{"compound": "low-density amorphous structure of InGaZnO4 at 5.24 grams per cubic centimetre", "system": "O atom (bonded to 2 In and 1 Ga at 1.83 to 2.18 Å), defect-free quenched configuration #5", "method": "r²SCAN with semicore states", "remark": "such values missed their lab check; a learned potential made the glass", "quadrupole coupling C_Q of ¹⁷O [MHz]": 5.75}
{"compound": "dissociative attachment (e + AgCl → Ag + Cl⁻, gas phase)", "method": "r²SCAN-D4//ωB97X-D3(BJ)", "remark": "not checked against measurements", "thermochemical threshold energy at 0 K [eV]": -0.39}
{"compound": "tetragonal stannous oxide", "system": "As(O)", "method": "r²SCAN+rVV10", "Bader charge of the As atom (defect charge -1) [e]": -0.84}
{"compound": "dissociative electron attachment to gas-phase Cu(O2CH)2 yielding rearranged Cu(O2CH)⁻ and O2CH", "method": "B2GP-PLYP-D3(BJ)//ωB97X-D3(BJ)", "remark": "not checked against measurements", "thermochemical threshold energy at 0 K [eV]": 1.91}